{"formula": "NiNb2S4Se2", "case": "Te_S (next to 3 Nb) in a sheet, site fraction 1/12", "xc": "PET-OMAD-S (machine-learned potential)", "ΔE_sub [eV]": 0.91}
{"formula": "Sc2CoAl8", "sg": "P4/mmm", "case": "Ti_Sc, site fraction 1/8", "xc": "r2SCAN meta-GGA", "ΔE_sub [eV]": 0.35}
{"formula": "Co6BSn2", "sg": "Fm-3m", "case": "(111) surface plane, d_slab = 17.2 Å", "xc": "r²SCAN+rVV10", "near-Fermi-level density of states (DOS, window half-width ≈ 0.2 eV) [states/eV per atom]": 0.452, "spin polarisation of the electronic states near the Fermi level [%]": -18.84, "maximum local spin moment [μ_B]": 1.663}
{"formula": "NiAs-type cobaltous sulfide", "sg": "P6_3/mmc", "case": "(10-10) surface plane, d_slab = 11.4 Å", "xc": "r2SCAN meta-GGA", "average nearest-neighbor distance [Å]": 2.250, "slab thickness between the outermost nuclei [Å]": 10.32, "separation of the closest pair of atoms [Å]": 2.183}
{"formula": "SrPbSe2", "sg": "P4/mmm", "xc": "BLYP", "remark": "doubtful: it includes the strain energy of another functional's geometry", "E_form [eV atom⁻¹]": -1.50}
{"formula": "ZrVSe4", "sg": "P2/m", "case": "sheet, 2 layers", "xc": "rVV10", "average nearest-neighbor distance [Å]": 2.593, "thickness t measured between outermost atomic centres [Å]": 9.396, "mean layer spacing [Å]": 6.130}
{"formula": "InGa5Al2Sb8", "sg": "P1", "case": "neutral Sb vacancy (site 2 of 8), 32-atom cell", "xc": "r2SCAN meta-GGA", "average outward breathing displacement of the defect's nearest neighbours [Å]": -0.277, "maximum host-atom displacement Δr_max [Å]": 1.050}
{"formula": "permingeatite (Cu3SbSe4)", "case": "Mo_Cu (site 1 of 2), dopant: Mo, 6.67%", "xc": "HSE06 hybrid DFT", "near-Fermi-level density of states (DOS, window half-width ≈ 0.4 eV) [states/eV per atom]": 0.198}
{"formula": "In5AlP4Sb2", "sg": "Pmm2", "case": "Sb_In^0 (next to 2 P and 2 Sb), periodic cell with 24 atoms", "xc": "r²SCAN+D3(BJ)", "total spin moment per cell [μ_B]": 0.000, "maximum local spin moment [μ_B]": 0.000}
{"formula": "MgHgTe2", "sg": "I-42d", "xc": "N12", "lowest optical phonon frequency at Γ (imaginary shown as negative) [cm⁻¹]": 28.90}
{"formula": "B2CS", "sg": "I-42d", "case": "(110) surface, 5.8 Å film", "xc": "HSE06 hybrid DFT", "valence band maximum below the vacuum level [eV]": 5.72}
{"formula": "ScCu2O4", "sg": "C2/c", "case": "Lu_Sc, site fraction 1/4", "xc": "r²SCAN+D3(BJ)-ATM", "remark": "doubtful: the cells may differ in a second way, such as a distortion that only some of them made, so their differences needn't come from the stated change", "near-Fermi-level density of states (DOS, window half-width ≈ 0.4 eV) [states/eV per atom]": 0.193, "spin polarisation of the electronic states near the Fermi level [%]": 48.53, "maximum local spin moment [μ_B]": 0.574}
{"formula": "TlSe-type InGaTe2", "case": "(100) surface plane, d_slab = 12.4 Å", "xc": "HISS", "theoretical band gap [eV]": 0.65}
{"formula": "Pt2Ni3CuAl6", "sg": "Cm", "case": "Au substituting for Pt (next to 8 Al, 1 Cu, 4 Ni and 1 Pt), 1 in 6", "xc": "r2SCAN meta-GGA", "near-Fermi-level density of states (DOS, window half-width ≈ 0.4 eV) [states/eV per atom]": 0.285}
{"formula": "PdCu2Al", "sg": "F-43m", "case": "(110) surface plane, d_slab = 4.2 Å", "xc": "GGA-PBEsol", "surface energy σ [J/m^2]": 1.61}
{"formula": "InGa4As4Sb", "sg": "Cm", "xc": "HSE06 hybrid DFT", "separation of the closest pair of atoms [Å]": 2.454}
{"formula": "Ga2Al2NP3", "sg": "R3m", "case": "(11-20) surface plane, d_slab = 5.5 Å", "xc": "HISS", "conduction band minimum below the vacuum level [eV]": 4.42}
{"formula": "CuIn3", "sg": "P2_1/m", "case": "(010) surface plane, d_slab = 3.9 Å", "xc": "HSE06 hybrid DFT", "remark": "doubtful: it includes the strain energy of another functional's geometry", "surface energy σ [J/m^2]": 0.80}
{"formula": "Ba2FeTaO6 (barium iron tantalate)", "sg": "Fm-3m", "case": "Fe_Ta^0, periodic cell with 40 atoms", "xc": "HSE06 hybrid DFT", "remark": "not the ground state", "theoretical largest E_g near the Fermi energy [eV]": 1.399, "theoretical E_LUMO − E_HOMO [eV]": 1.399, "total spin moment per cell [μ_B]": 23, "maximum local spin moment [μ_B]": 4.235}
{"formula": "In7NP6", "sg": "Cm", "case": "Ge_In (site 3 of 7), site fraction 1/21", "xc": "r2SCAN meta-GGA", "ΔE_sub [eV]": 1.09}
{"formula": "Hf8C3N3", "sg": "P-1", "xc": "r²SCAN+SOC", "near-Fermi-level density of states (DOS, window half-width ≈ 0.4 eV) [states/eV per atom]": 0.423}
{"formula": "La6Ir2PtNi", "sg": "R3", "case": "Cu substituting for Pt, 1 in 4", "xc": "HSE06 hybrid DFT", "near-Fermi-level density of states (DOS, window half-width ≈ 0.4 eV) [states/eV per atom]": 0.628}
{"formula": "MgCdHg2Se4", "sg": "I-42m", "case": "Tl substituting for Cd, 1 in 4", "xc": "HSE06 hybrid DFT", "ΔE_sub [eV]": 1.51}
{"formula": "NbVS4", "sg": "C2/m", "xc": "rVV10", "E_form [eV atom⁻¹]": -1.07}